Calculated properties

otherwise H-covered Si(001)-2×1, band of the antisymmetric Si-H stretch of SiH3 bonded to Ge (2 modes per cell) at the reacting site after the step SiH4(g) → SiH3* + H* (at the two atoms of one dimer (bare Si and bare Ge)), 2.4 nm² cell
functional: DFT-PBEsol
remark: the product may have lower forms
intensity-weighted mean harmonic frequency: 2152 cm-1

β-Si$_3$N$_4$(0001) with 6.0 NH$_2$/nm² and 6.0 NH/nm², band of the C-H stretch of CH3 bonded to N (the higher in wavenumber of 2 such; 2 modes per cell) at the reacting site after the step N-H* + SiMe2(NMe2)2 → N-SiMe2(NMe2)* + HNMe2, 1.5 nm² cell
functional: rev-vdW-DF2
remark: such values missed their lab check in r2SCAN+rVV10; the product may have lower forms
intensity-weighted mean harmonic frequency: 2903 cm-1

alpha-quartz silica (space group P3$_2$21), complex formed by Si-site C and a H interstitial, charge +1, C1 symmetry, local vibrational mode: the 3rd highest of 6
functional: HSE06 at r2SCAN's lattice
remark: its lab check passed, but had no case like this
harmonic vibrational frequency: 1548 cm-1

alpha-alumina, O-site C, charge +3, C1 symmetry, local vibrational mode: the highest of 2
functional: RPBE at r2SCAN's lattice
remark: its lab check passed, but had no case like this
harmonic vibrational frequency: 1009 cm-1